We ran ωB97M-V//r²SCAN+rVV10 on the reaction O-H* + Hf(MeCp)2Me(OMe) → O-Hf(MeCp)2(OMe)* + CH4 (Hf(MeCp)2Me(OMe) = methoxo(methyl)bis(methylcyclopentadienyl)hafnium) on non-crystalline Al2O3 with 7.2 surface OH groups per square nanometer (2.22 nm² supercell) (remark: not checked against measurements; one patch of a glass that a learned potential made; the slab has a lower form) and found that its reaction energy (from the separated reactants to the adsorbed products) is -2.71 eV, its reaction energy (from the separated reactants to the separated products) is -2.41 eV and its desorption energy of the gaseous product is 0.30 eV.
We ran ωB97X-D3(BJ) on the gas-phase reaction HfCl4 + Si(NH2)3 → HfCl3 + SiCl(NH2)3 (second reactant: a molecular model of a K centre, which is a threefold Si with an unpaired electron; surface modeled: silicon nitride) and found that its Hirshfeld charge on the Hf in the first product is 0.57 e, its Si-Cl distance (new bond in the second product) is 2.07 Å, its Si-Cl Mayer bond order (new bond in the second product) is 1.10 and its Hirshfeld charge on the Si in the second product is 0.44 e.
We ran r²SCAN+rVV10 with HSE06 band edges on a Ru_As center in arsenic(III) selenide (As2Se3) in No. 12 (4i Wyckoff site, 6 Se neighbours, mean distance 2.68 Å) (remark: less sure for a partly filled d or f shell; this method missed its lab check) and found that its transition level above valence band (+1/0) is 0.26 eV, its transition level below conduction band (+1/0) is 0.80 eV, its transition level above valence band (0/-1) is 0.65 eV and its transition level below conduction band (0/-1) is 0.41 eV.
When the Hf_In-Va_In associate in indium gallium zinc oxide (InGaZnO4) in No. 10 (ordered cation sublattice, most stable configuration taken separately for each charge state) is calculated with HSEsol (remark: the supercell may bias an open shell's anisotropy; not checked against measurements), the lowest principal value of the elastic dipole (positive if it expands the crystal) (charge -1, Fermi level at the valence band top) is -2.2 eV, the middle principal value of the elastic dipole (positive if it expands the crystal) (charge -1, Fermi level at the valence band top) is 0.4 eV and the highest principal value of the elastic dipole (positive if it expands the crystal) (charge -1, Fermi level at the valence band top) is 2.8 eV.
When an O atom (in C3H6O2; bonded to C, and to Si of the surface) of reacted EtCOOH (inserted into a surface Si-Si bond) on Si(100)-(2×1) with the dangling bond of every dimer atom saturated by one H (at a coverage of 0.85/nm²) is calculated with r²SCAN ΔSCF on r²SCAN+rVV10 geometries (remark: other products may be lower), the core-level O 1s binding energy (from the vacuum level of the adsorbate-free surface, calibrated to one measured line) is 536.37 eV.
When W on Al's site in L12 Al3Sc in Pm-3m is calculated with PBEsol (remark: not checked against measurements), the relaxation volume is 2.0 Å³, the slope of the formation energy with tensile biaxial strain in the (001) plane (minimum over orientations) is -39 meV/%, the slope of the formation energy with tensile biaxial strain in the (001) plane (maximum over orientations) is 23 meV/%, the slope of the formation energy with tensile strain under uniaxial stress along [100] (minimum over orientations) is -42 meV/% and the slope of the formation energy with tensile strain under uniaxial stress along [100] (maximum over orientations) is 10 meV/%.
We ran rev-vdW-DF2//PBE0-D3(BJ) on the gas-phase reaction SiH3OCH(CH2N(CH3)2)(CH3) → Hdmap + SiH2 (Hdmap: 1-dimethylamino-2-propanol) (remark: not checked against measurements) and found that its reaction enthalpy at 298 K is 304.9 kJ/mol.
We ran RPBE//rev-vdW-DF2 on CH3C(O)CHC(CH2)O adsorbed on Ru(0001) precovered with 15.7 Si per nm² (1.59 nm² cell) (remark: the same calculation in rev-vdW-DF2 missed its lab check on clean surfaces; the search may have missed a lower arrangement of the layer; the clean surface's cell may differ in width) and found that its change in adsorption energy from the clean surface (positive if weaker) is -0.62 eV.
When peracetic acid oxidation of the Si-H bond of Si(OH)3-H in water (3 extra explicit H2O, [etchant] = 1 M, multistep oxidation, not the lowest path found) is calculated with PBE0-D3(BJ)/SMD//B3LYP-D4 (remark: this method missed its lab check), the Gibbs energy barrier at 25 °C (largest rise from the reactants or any minimum reached first) is 82.0 kJ/mol.
We ran LDA on wurtzite GaN ((0001) film at 0% biaxial strain) (remark: not checked against measurements) and found that its static permittivity perpendicular to c (at fixed strain) is 9.71 and its static permittivity along c (at fixed strain) is 10.70.
When a freestanding (110)-oriented monoclinic HfO2 (P21/c) thin film with a thickness of 5 cation layers (pristine surface) is calculated with r²SCAN+rVV10 (remark: not checked against measurements), the mean cation Bader charge in cation layer 1 (counted from the face with the higher vacuum level) is 2.57 e, the mean cation Bader charge in cation layer 2 (counted from the face with the higher vacuum level) is 2.64 e, the mean cation Bader charge in cation layer 3 (counted from the face with the higher vacuum level) is 2.65 e, the mean cation Bader charge in cation layer 4 (counted from the face with the higher vacuum level) is 2.63 e and the mean cation Bader charge in cation layer 5 (counted from the face with the higher vacuum level) is 2.58 e.
When polar orthorhombic HfO2 (space group 29) with cation-site Nd at 6.25% and compensating O vacancies on 1.56% of the O sublattice ((001) film, +2% biaxial strain, one Hf30Nd2O63 SQS) is calculated with HSE06 on r²SCAN+rVV10 geometries (remark: not checked against measurements; 4f levels left out), the calculated band gap (counting any defect levels) is 4.92 eV.
We ran rev-vdW-DF2 with HSE06 band edges on a Na_i center in ordered inverse spinel dizinc stannate in No. 91 (Δμ_i = 0 for all elements, relative to the elemental phases) (remark: a lower state may be missing; not checked against measurements) and found that its formation energy with Fermi level in mid gap is -0.60 eV and its most stable charge with Fermi level in mid gap is 1 e.
We ran optB88-vdW//rev-vdW-DF2 on the step in which adsorbed RhCl(CO)2 and adsorbed Zn react to give adsorbed Rh(CO)2 and adsorbed ZnCl on Rh(111) (remark: this method puts whole depositions too far uphill) and found that its reaction energy (each species adsorbed separately) is 0.01 eV.
We ran RPBE//r²SCAN+rVV10 on the removal of one surface atom as H2O(g) on (111) surface of cubic bixbyite In2O3, initially clean, following adsorption of 10.1 HCl nm⁻² (1.78 nm² surface cell) (remark: not checked against measurements; a rebuilt layer, which a real surface needn't reach; an upper bound) and found that its removal energy (at the easiest site found, with any ligands taken from the surface) is -0.11 eV.
We ran transition-state theory on optB88-vdW//r²SCAN+rVV10 on hexafluoroacetylacetone (enol) adsorbed on a-Si3N4 slab terminated by NH2 (4.3 nm⁻²) and NH (4.3 nm⁻²) (1.16 nm² surface unit cell, gas-phase pressure of 10 Pa) (remark: not checked against measurements; one patch of a glass that a learned potential made; the slab has a lower form) and found that its log10 of the equilibrium fractional coverage by the intact molecule, ignoring reactions (250 °C) is -5.6.
When [Ni(C7H5N2)(H2O)5]⁺ in aqueous solution (octahedral, triplet, ligand bound by 1 ring N; ligand, in any protonation state: benzimidazole) is calculated with B3LYP-D4/C-PCM with 12 explicit outer waters, the mean bond length from Ni to the ligand's ring N is 2.019 Å, the mean bond length from Ni to water is 2.131 Å, the number of hydrogen bonds donated to the outer waters is 9 and the number of hydrogen bonds accepted from the outer waters is 5.
We ran transition-state theory on r²SCAN+rVV10 on the reaction hexyne → C6H9* + H* (by C-H scission, on the surface's metal atoms; hexyne = 3-hexyne) on bare (100) face of TiN (1.16 nm² surface unit cell, gas-phase pressure of 10 Pa) (remark: this method missed its lab check on sticking probabilities) and found that its Arrhenius activation energy of the reaction from the adsorbed state (250 °C) is 1.20 eV, its log10 of the prefactor of the reaction from the adsorbed state in s⁻¹ (250 °C) is 13.6, its log10 of the rate constant of the reaction from the adsorbed state in s⁻¹ (250 °C) is 2.0, its log10 of the reverse rate constant in s⁻¹ (250 °C) is 3.4 and its log10 of the reaction probability per collision (250 °C) is -5.4.
We ran ωB97M-V/SMD//B3LYP-D4 on the first transition state in the aqueous cleavage of the Si-O bond of Si(OH)F2-OSiH3 (a cluster model of SiO2) by H2O2 (keeping its O-O bond) (3 further explicit waters, etchant at 1 mol/L, associative path; at this point: Si-O forms and H transfer) and found that its Si-O Wiberg bond order (bond to the leaving group) is 0.66, its intrinsic atomic orbital charge on the central Si is 1.97 e, its intrinsic atomic orbital charge on the leaving O is -1.01 e and its Si-O Wiberg bond order (forming bond) is 0.41.
When the Mn–Xe pair (neutral atoms, isolated) (lowest-energy state found, separate α and β spatial orbitals) is calculated with scalar-relativistic Hartree-Fock (remark: unlike r2SCAN's), the net number of unpaired spins (1.4 Å apart) is 5, the net number of unpaired spins (1.5 Å apart) is 5 and the net number of unpaired spins (1.6 Å apart) is 5.
We ran HSE06 on interstitial Au in 4H-SiC in P63mc (in its lowest form at each charge) (remark: not checked against measurements) and found that its lowest principal value of the elastic dipole (positive if it expands the crystal) (charge +2, Fermi level at the valence band top) is 20.2 eV, its middle principal value of the elastic dipole (positive if it expands the crystal) (charge +2, Fermi level at the valence band top) is 26.3 eV and its highest principal value of the elastic dipole (positive if it expands the crystal) (charge +2, Fermi level at the valence band top) is 27.9 eV.
When dissociative electron ionisation of an isolated GaCl2(NH2) molecule into GaCl(NH2)⁺, atomic chlorine and 2 outgoing electrons is calculated with r²SCAN-D4//ωB97X-D3(BJ) (remark: not checked against measurements), the thermochemical threshold energy at 0 K is 11.87 eV.
When the reaction SiH2Cl2(g) → SiHCl2* + H* (dissociative adsorption) at the two atoms of one dimer (bare Si and bare Si) on clean Si0.75Ge0.25(001)-2×1, strained to the lattice of Si (−1.0%) (2.36 nm² cell) is calculated with HSE06-D3(BJ)//r²SCAN+rVV10 (remark: not checked against measurements; one random arrangement of the alloy), the adsorption energy before reaction (negative if bound) is -0.58 eV and the reaction energy (from the separated reactants to the product) is -2.56 eV.
We ran LAK + Boltzmann transport with a constant mean free path on Ca4In2N in I41/amd (r2SCAN structure) (remark: the same calculation in r2SCAN missed its lab check; so anisotropic that a polycrystal's value can lie far from the mean) and found that its apparent carrier density from the size of the mean Hall coefficient at 295 K is 0.477 ×10²² cm⁻³ and its Hall mobility at 295 K per nm of mean free path is 3.62 cm²/(V s).
We ran r²SCAN + defect scattering theory on interstitial F in CuAl in C2/m (cell with β = 125°) (remark: not checked against measurements) and found that its residual resistivity in the dilute limit (averaged over directions) is 12.3 μΩ cm per at.%, its residual resistivity in the dilute limit (along a) is 14.0 μΩ cm per at.%, its residual resistivity in the dilute limit (along b) is 10.7 μΩ cm per at.% and its residual resistivity in the dilute limit (along c) is 10.8 μΩ cm per at.%.
When tailed-C7 adsorbed on Ir(211) (tailed-C7: a ring of six bare carbon atoms with a seventh on it) is calculated with rev-vdW-DF2 (remark: this method missed its lab check), the formation energy (against CH4(g) and H2(g)) is 11.51 eV.
We ran r²SCAN-D4//PBE0-D3(BJ) on the gas-phase reaction Pb(OH)3 → Pb(OH)2 + OH (remark: not checked against measurements) and found that its bond dissociation enthalpy at 298 K is 107.4 kJ/mol.
We ran LDA on t-phase (P42/nmc) ZrO2 with an uncompensated O-vacancy concentration of 6.25% of O sites (Zr32O60 cell at its equilibrium lattice parameters) (remark: not checked against measurements) and found that its shortest edge of the pseudocubic cell is 5.020 Å, its middle edge of the pseudocubic cell is 5.020 Å and its longest edge of the pseudocubic cell is 5.091 Å.
When the electron-induced heterolytic cleavage SiH3(NiPr2) → SiH2(NiPr2)⁺ + H⁻ in the gas phase is calculated with B2GP-PLYP-D3(BJ)//ωB97X-D3(BJ) (remark: not checked against measurements), the thermochemical threshold energy at 0 K is 9.08 eV.
We ran DD-PBE0 on HSE06 geometries on the Va_Si-H_i associate in zinc blende Si0.5Ge0.5 in No. 216 (an ordered alloy, charge 0, spin 1/2, about Cs symmetry, nucleus: Si with 4 Ge at 2.40 to 2.41 Å, 6.08 Å from the atom with the most spin, mean of 2 alike) (remark: the isotropic part lacks core polarization) and found that its isotropic ²⁹Si hyperfine coupling a is -12.1 MHz and its axial ²⁹Si hyperfine coupling b (A∥ = a + 2b) is -2.46 MHz.
When MoBr_ads on molybdenum (321) is calculated with rev-vdW-DF2 (remark: some starts fell apart, so it may be short-lived), the net Bader charge on the adsorbate is -0.48 e, the work function change on adsorption (one adsorbate per 1.11 nm²) is -0.03 eV and the highest harmonic wavenumber of the adsorbate is 220 cm-1.
We ran optB88-vdW//rev-vdW-DF2 on AlPd5 in No. 62 (remark: counts from a falsely ferromagnetic state of an element) and found that its formation energy is -0.46 eV/atom.